First-principles data

[r2SCAN meta-GGA] Pd2Al3 in P-3m1, Al vacancy, the 1a Al site: relaxation volume (180-site supercell) = -5.8 Å³, distance from the vacant site to the nearest Pd atom = 2.55 Å
[r2SCAN meta-GGA] cubic diamond (C), substitutional aluminum, in its lowest form at each charge: relaxation volume (charge 0) = 10.3 Å³, slope of the formation energy with tensile biaxial strain in the (001) plane (charge 0) = -515 meV/%, slope of the formation energy with tensile strain under uniaxial stress along [110] (charge 0, minimum over orientations) = -281 meV/%, slope of the formation energy with tensile strain under uniaxial stress along [110] (charge 0, maximum over orientations) = -228 meV/%